Calculated properties

formula	case	functional	remark	ground-state Bader charge of Pt [e]	Bader charge of Pt with the core hole (hole charge included) [e]
clean Pt(111)	surface Pt atom (bonded to 9 Pt, and to Ga of the adsorbate; 0.1 Å above the adsorbate-free surface's top heavy atom; one of 3 alike) beside reacted GaMe3 (split into CH3Ga (on Pt) and 2 × CH3 (on Pt)), surface coverage 0.94 nm⁻²	r2SCAN on r2SCAN+rVV10 geometries	other products may be lower	-0.22	-0.13